DFT results

When the gas-phase reaction SiH3(NEt2) + H2O → SiH2(NEt2)(OH) + H2 is calculated with transition-state theory on ωB97M-V//PBE0-D3(BJ) (remark: not checked against measurements; the barrier from the reactants' complex may be much higher), the log10 of the pseudo-first-order rate constant in s⁻¹ at 100 Pa of co-reactant and 200 °C is -12.2, the log10 of the pseudo-first-order rate constant in s⁻¹ at 100 Pa of co-reactant and 300 °C is -9.8 and the log10 of the pseudo-first-order rate constant in s⁻¹ at 100 Pa of co-reactant and 400 °C is -8.0.

When the gas-phase reaction As(OMe)3 + NH3 → As(NH2)(OMe)2 + MeOH is calculated with transition-state theory on ωB97M(2)//PBE0-D3(BJ) (remark: not checked against measurements; the barrier from the reactants' complex may be much higher), the log10 of the pseudo-first-order rate constant in s⁻¹ at 100 Pa of co-reactant and 200 °C is -13.3, the log10 of the pseudo-first-order rate constant in s⁻¹ at 100 Pa of co-reactant and 300 °C is -10.6 and the log10 of the pseudo-first-order rate constant in s⁻¹ at 100 Pa of co-reactant and 400 °C is -8.7.

When the gas-phase reaction Sn(OMe)4 + H2O → Sn(OH)(OMe)3 + MeOH is calculated with transition-state theory on CCSD(T)//PBE0-D3(BJ) (remark: not checked against measurements; the saddle lies below the separated products; the reactants first form a complex; the barrier from the reactants' complex may be much higher), the log10 of the pseudo-first-order rate constant in s⁻¹ at 100 Pa of co-reactant and 200 °C is 2.9, the log10 of the pseudo-first-order rate constant in s⁻¹ at 100 Pa of co-reactant and 300 °C is 2.8 and the log10 of the pseudo-first-order rate constant in s⁻¹ at 100 Pa of co-reactant and 400 °C is 2.7.

We ran transition-state theory on CCSD(T)//PBE0-D3(BJ) on the gas-phase reaction Zr(OMe)4 + HF → ZrF(OMe)3 + MeOH (remark: not checked against measurements; the reactants first form a complex; the barrier from the reactants' complex may be much higher) and found that its log10 of the pseudo-first-order rate constant in s⁻¹ at 100 Pa of co-reactant and 300 °C is 6.8 and its log10 of the pseudo-first-order rate constant in s⁻¹ at 100 Pa of co-reactant and 400 °C is 6.3.

We ran transition-state theory on r2SCAN-D4//PBE0-D3(BJ) on the gas-phase reaction Sn(dmamp)2 + HF → SnF(dmamp) + Hdmamp (dmamp: 1-dimethylamino-2-methyl-2-propoxo) (remark: not checked against measurements; the saddle lies below the separated products; the reactants first form a complex; the barrier from the reactants' complex may be much higher) and found that its log10 of the pseudo-first-order rate constant in s⁻¹ at 100 Pa of co-reactant and 200 °C is 6.6, its log10 of the pseudo-first-order rate constant in s⁻¹ at 100 Pa of co-reactant and 300 °C is 5.8 and its log10 of the pseudo-first-order rate constant in s⁻¹ at 100 Pa of co-reactant and 400 °C is 5.3.

When the gas-phase reaction SiH(NMe2)3 + HF → SiF(NMe2)3 + H2 is calculated with transition-state theory on ωB97M(2)//PBE0-D3(BJ) (remark: not checked against measurements; the barrier from the reactants' complex may be much higher), the log10 of the pseudo-first-order rate constant in s⁻¹ at 100 Pa of co-reactant and 200 °C is -9.9, the log10 of the pseudo-first-order rate constant in s⁻¹ at 100 Pa of co-reactant and 300 °C is -7.7 and the log10 of the pseudo-first-order rate constant in s⁻¹ at 100 Pa of co-reactant and 400 °C is -6.1.

When the gas-phase reaction Zn(NEt2)2 + H2O → Zn(NEt2)(OH) + HNEt2 is calculated with transition-state theory on r2SCAN-D4//PBE0-D3(BJ) (remark: not checked against measurements; the saddle lies below the separated products; the reactants first form a complex; the barrier from the reactants' complex may be much higher), the log10 of the pseudo-first-order rate constant in s⁻¹ at 100 Pa of co-reactant and 200 °C is 5.6, the log10 of the pseudo-first-order rate constant in s⁻¹ at 100 Pa of co-reactant and 300 °C is 5.1 and the log10 of the pseudo-first-order rate constant in s⁻¹ at 100 Pa of co-reactant and 400 °C is 4.8.

When the gas-phase reaction Ba(dmap)2 + H2O → Ba(OH)(dmap) + Hdmap (dmap: 1-dimethylamino-2-propoxo) is calculated with transition-state theory on ωB97M(2)//PBE0-D3(BJ) (remark: not checked against measurements; the saddle lies below the separated products; the reactants first form a complex; the barrier from the reactants' complex may be much higher), the log10 of the pseudo-first-order rate constant in s⁻¹ at 100 Pa of co-reactant and 200 °C is 5.5, the log10 of the pseudo-first-order rate constant in s⁻¹ at 100 Pa of co-reactant and 300 °C is 6.3 and the log10 of the pseudo-first-order rate constant in s⁻¹ at 100 Pa of co-reactant and 400 °C is 6.9.

When the gas-phase reaction HfCp2Me2 + HF → HfCp2MeF + CH4 is calculated with transition-state theory on ωB97M(2)//PBE0-D3(BJ) (remark: not checked against measurements; the reactants first form a complex; the barrier from the reactants' complex may be much higher), the log10 of the pseudo-first-order rate constant in s⁻¹ at 100 Pa of co-reactant and 200 °C is 1.8, the log10 of the pseudo-first-order rate constant in s⁻¹ at 100 Pa of co-reactant and 300 °C is 1.9 and the log10 of the pseudo-first-order rate constant in s⁻¹ at 100 Pa of co-reactant and 400 °C is 2.0.

We ran transition-state theory on CCSD(T)//PBE0-D3(BJ) on the gas-phase reaction In(OEt)3 + H2O → In(OH)(OEt)2 + EtOH (remark: not checked against measurements; the saddle lies below the separated products; the reactants first form a complex; the barrier from the reactants' complex may be much higher) and found that its log10 of the pseudo-first-order rate constant in s⁻¹ at 100 Pa of co-reactant and 300 °C is 6.4 and its log10 of the pseudo-first-order rate constant in s⁻¹ at 100 Pa of co-reactant and 400 °C is 5.8.

When the gas-phase reaction PdCp2 + H2O → PdCp(OH) + CpH is calculated with transition-state theory on PBE0-D3(BJ) (remark: not checked against measurements; the saddle lies below the separated products; a ground state's spin is unsure; the barrier from the reactants' complex may be much higher), the log10 of the pseudo-first-order rate constant in s⁻¹ at 100 Pa of co-reactant and 200 °C is -9.2, the log10 of the pseudo-first-order rate constant in s⁻¹ at 100 Pa of co-reactant and 300 °C is -7.0 and the log10 of the pseudo-first-order rate constant in s⁻¹ at 100 Pa of co-reactant and 400 °C is -5.5.

When the gas-phase reaction TiCp(NMe2)3 + HF → TiF(NMe2)3 + CpH is calculated with transition-state theory on ωB97M(2)//PBE0-D3(BJ) (remark: not checked against measurements; the barrier from the reactants' complex may be much higher), the log10 of the pseudo-first-order rate constant in s⁻¹ at 100 Pa of co-reactant and 200 °C is -3.8, the log10 of the pseudo-first-order rate constant in s⁻¹ at 100 Pa of co-reactant and 300 °C is -2.7 and the log10 of the pseudo-first-order rate constant in s⁻¹ at 100 Pa of co-reactant and 400 °C is -1.9.